First-principles data

formula, symmetry, theory, result
La2MgRh4P3, P-4m2, DFT (r2SCAN), La 5d orbital occupancy per atom 2.2; centroid of the occupied La 5d PDOS (E_F = 0) -3.05 eV; La 4f orbital occupancy per atom 0.2; centroid of the occupied La 4f PDOS (E_F = 0) -2.18 eV; Rh 4d orbital occupancy per atom 8.4; centroid of the occupied Rh 4d PDOS (E_F = 0) -3.08 eV
Hf2Pt9Ga, P4/mmm, DFT (r2SCAN), Ga 4p orbital occupancy per atom 2.1; centroid of the occupied Ga 4p PDOS (E_F = 0) -4.97 eV
MgHfZn3, Cmcm, DFT (r2SCAN), Hf 5d orbital occupancy per atom 3.8; centroid of the occupied Hf 5d PDOS (E_F = 0) -2.08 eV; Zn 3d orbital occupancy per atom 9.9; centroid of the occupied Zn 3d PDOS (E_F = 0) -7.53 eV
CaCr(CO3)2, P-1, r2SCAN+U, Cr 3d orbital occupancy per atom 4.4; VBM-referenced center of mass of the occupied Cr 3d partial DOS -1.68 eV; C 2p orbital occupancy per atom 1.4; VBM-referenced center of mass of the occupied C 2p partial DOS -8.53 eV; O 2p orbital occupancy per atom 4.8; VBM-referenced center of mass of the occupied O 2p partial DOS -5.73 eV